DFT results

Crystal  Symmetry  Method  Result
BaGe4O9  P321  the study of doping limits (r2SCAN, against HSE06's band edges)  n-type dopability limit below the conduction-band minimum (CBM) 0.30 eV
Al2IrO6  P321  r2SCAN  magnetic moment 0.00 Bohr magnetons per atom